Calculated properties

When zinc-blende boron nitride (+2% biaxial strain in the (111) plane, other dimensions held) is calculated with PET-OMat-S (machine-learned potential), the strain energy Es is 14.23 meV/atom and the average of the two in-plane principal stresses (tension taken as positive) is 18.47 GPa.
When tetragonal Zr₂Pd₂InP (#122) (+2.25% biaxial strain in the (100) plane) is calculated with HSE06, the theoretical bandgap is 0.5 eV.
We ran optB88-vdW on rhombohedral CsRbBr₂Cl₄ (#166) and found that its effective mass of electrons is 1.03 m0.
When tetragonal Ni₅CuAl₄ (#123) is calculated with LDA (remark: doubtful), the average DOS within approximately ±0.2 eV of the Fermi level is 0.481 states/eV per atom.
We ran HSE06 on monoclinic SnGe₂Br₆ (#12) and found that its theoretical bandgap is 2.6 eV.
When orthorhombic GaB₃N₃P (#38) is calculated with HSE06, the theoretical bandgap is 0.0 eV.
When RhPdIn2 (P4/mmm) (started as P4/mmm (form 2)) is calculated with r2SCAN, the crystal density is 10.75 g/cm^3, the mean NN distance is 2.794 angstrom, the a-axis length is 3.163 angstrom, the c is 6.779 angstrom and the shortest interatomic distance involving Rh is 2.782 angstrom.
When orthorhombic Pb₂Ge₂SSe₃ (#65) is calculated with TASK (remark: doubtful: the gap is so narrow that the bands may be inverted), the effective mass of electrons is 0.14 m0.
When orthorhombic ZrCoGe (#62) (-0.5% biaxial strain in the (001) plane) is calculated with HSE06, the theoretical bandgap is 0.0 eV.
When monoclinic HfV₂N₃ (#11) is calculated with HSE06, the mean atomic volume is 10 Å^3/atom.
When orthorhombic CsRbLi₂Cd₂Te₄ (#21) is calculated with MACE-MPA-0 (machine-learned potential), the VRH shear modulus G is 8.40 GPa, the VRH-averaged elastic modulus E is 21.44 GPa, the VRH Poisson's ratio is 0.276, the longitudinal sound speed in the polycrystalline material is 2.433 km s⁻¹, the speed of sound (shear waves, polycrystal) is 1.354 km s⁻¹ and the Debye temperature from elastic wave velocities is 137.2 K.
When tetragonal CaSc₂In₄ (#139) is calculated with PBEsol, the average DOS within approximately ±0.2 eV of the Fermi level is 0.841 states/eV per atom, the VRH shear modulus G is 33.64 GPa, the VRH-averaged elastic modulus E is 84.95 GPa, the c11 is 106.6 GPa, the c12 is 44.78 GPa and the c13 is 39.09 GPa.
We ran HSE06 on trigonal ordered Ga₀.₅Al₀.₅As (#156) (on the lattice of GaAlP2) and found that its theoretical minimum direct energy gap is 2.021 eV and its harmonic average of the effective mass of holes over crystal directions is 0.269 m0.
When rhombohedral Au₆Cd (#148) (at 5 GPa) is calculated with r2SCAN, the average DOS within approximately ±0.2 eV of the Fermi level is 0.279 states/eV per atom.
When HfTi3Si2Ge2 (Pm) (+1.5% uniaxial strain along [001], other dimensions held) is calculated with r2SCAN, the mean NN distance is 2.553 angstrom, the shortest Si–neighbor distance in the first coordination shell is 2.409 angstrom and the first-shell Si bond distance (max.) is 2.804 angstrom.
We ran vdW-DF2 on monoclinic ZrO2 (P21/c) (+4.5% shear strain between [100] and [010]) (remark: doubtful) and found that its harmonic average of the effective mass of holes over crystal directions is 2.518 m0.
When tetragonal ScPt₆Bi (#123) is calculated with PBEsol, the theoretical bandgap is 0.0 eV.
We ran r2SCAN on monoclinic Rh₇Sn₃ (#12) (+3% uniaxial strain along [010]) and found that its a-axis length is 14.16 angstrom, its b lattice parameter is 4.168 angstrom, its c is 5.520 angstrom, its crystal density is 11.43 g/cm^3, its mean NN distance is 2.688 angstrom and its shortest Sn–neighbor distance in the first coordination shell is 2.614 angstrom.
We ran PET-OMat-S (machine-learned potential) on orthorhombic TaVPd₄Ni₂ (#21) and found that its lowest zone-center optical phonon frequency (negative if imaginary) is 79.67 cm-1.
We ran PBEsol on Ba2OsP2 (I4/mmm) (at 4 GPa) and found that its maximum local spin moment is 0.251 μ_B.
We ran PET-OMat-S (machine-learned potential) on Sc2Ru3Co (R-3m) (-1% uniaxial strain along [0001]) and found that its mean atomic volume is 16 Å^3/atom.
When tetragonal Co₄Ni₃ (#139) is calculated with LDA (remark: doubtful: it includes the strain energy of another functional's geometry), the formation enthalpy is 0.0 eV per atom.
When Cr3Al2Ga2 (Cmmm) is calculated with MVS, the theoretical bandgap is 0.0 eV.
We ran rVV10 on triclinic C₁₄H₁₂N₂S₄ (#2) (remark: doubtful: the cell isn't fully relaxed) and found that its harmonic average of the effective mass of holes over crystal directions is 4.287 m0.